Simulation summary

Within r²SCAN, Ru3 V1 Y2 (P6₃/mmc, #194) is found to have a resistivity rise at 300 K of 0.35 % per K, a resistivity at 77 K of 18 μΩ cm, a resistivity of 8nm wire along best of three axes at 300 K of 120 μΩ cm, a current weighted mean free path at 300 K of 3.3 nm, a Drude lifetime at 300 K of 6.9 fs and an electronic thermal conductivity by Wiedemann Franz at 300 K of 7.3 W/(m K).
Sb3 Te1 Y4 (Pmmm, #47) was studied in r²SCAN, where its resistivity rise at 300 K equals 0.36 % per K, its resistivity at 77 K equals 3.4 μΩ cm, its resistivity of 8nm wire along best of three axes at 300 K equals 40 μΩ cm, its current weighted mean free path at 300 K equals 15 nm, its Drude lifetime at 300 K equals 20 fs and its electronic thermal conductivity by Wiedemann Franz at 300 K equals 36 W/(m K).
Within r²SCAN, Ga1 N2 Zr3 (P6₃/mmc, #194) is found to have a resistivity rise at 300 K of 0.41 % per K, a resistivity at 77 K of 7.6 μΩ cm, a resistivity of 8nm wire along best of three axes at 300 K of 87 μΩ cm, a current weighted mean free path at 300 K of 3.3 nm, a Drude lifetime at 300 K of 7.8 fs and an electronic thermal conductivity by Wiedemann Franz at 300 K of 11 W/(m K).
Within r²SCAN, ordered Hf₀.₁₂₅Ti₀.₈₇₅N (Fm3̄m, #225) is found to have a resistivity rise at 300 K of 0.42 % per K, a resistivity at 77 K of 1.9 μΩ cm, a resistivity of 8nm wire along best of three axes at 300 K of 27 μΩ cm, a current weighted mean free path at 300 K of 3.3 nm, a Drude lifetime at 300 K of 4.6 fs and an electronic thermal conductivity by Wiedemann Franz at 300 K of 34 W/(m K).
Ga2 Li1 Pt1 (Fm3̄m, #225) was studied in r²SCAN, where its resistivity rise at 300 K equals 0.35 % per K, its resistivity at 77 K equals 2.1 μΩ cm, its resistivity of 8nm wire along best of three axes at 300 K equals 24 μΩ cm, its current weighted mean free path at 300 K equals 11 nm, its Drude lifetime at 300 K equals 8.5 fs and its electronic thermal conductivity by Wiedemann Franz at 300 K equals 68 W/(m K).
Mg4AuIn2 (I4/mmm) was studied in r²SCAN, where its resistivity rise at 300 K equals 0.35 % per K, its resistivity at 77 K equals 1.5 μΩ cm, its resistivity of 8nm wire along best of three axes at 300 K equals 17 μΩ cm, its current weighted mean free path at 300 K equals 17 nm, its Drude lifetime at 300 K equals 13 fs and its electronic thermal conductivity by Wiedemann Franz at 300 K equals 94 W/(m K).
BaPdSn3 (I4mm) was studied in r²SCAN, where its resistivity rise at 300 K equals 0.35 % per K, its resistivity at 77 K equals 4.1 μΩ cm, its resistivity of 8nm wire along best of three axes at 300 K equals 37 μΩ cm, its current weighted mean free path at 300 K equals 11 nm, its Drude lifetime at 300 K equals 12 fs and its electronic thermal conductivity by Wiedemann Franz at 300 K equals 37 W/(m K).
Si2 Ta1 (I4/mmm, #139) was studied in PBEsol + SOC, where its resistivity rise at 300 K equals 0.40 % per K, its resistivity at 77 K equals 1.0 μΩ cm, its resistivity of 8nm wire along best of three axes at 300 K equals 27 μΩ cm, its current weighted mean free path at 300 K equals 14 nm, its Drude lifetime at 300 K equals 16 fs and its electronic thermal conductivity by Wiedemann Franz at 300 K equals 73 W/(m K).